## Mn2P2O7 in P21/c
DFT (r2SCAN) results
directionally averaged hole effective mass (harmonic mean): 1.642 m₀
maximum local spin moment: 4.588 μ_B